{"formula": "PbSn₄GeSi₂", "sg": "No. 82", "xc": "GGA-PBEsol", "E_f [eV atom⁻¹]": 0.15}
{"formula": "As₂Se₅", "sg": "No. 43", "xc": "optB88-vdW", "remark": "doubtful", "conduction-band effective mass [m_0]": 1.22}
{"formula": "NiB", "sg": "Cmcm", "case": "-4.5% uniaxial strain along [010]", "xc": "HISS", "min. optical phonon freq. at Γ (imag. as negative) [1/cm]": 222.6}
{"formula": "Zn₂Pd₃Mo", "sg": "No. 123", "xc": "r2SCAN+D3(BJ)", "atomic volume [A^3/atom]": 14.0}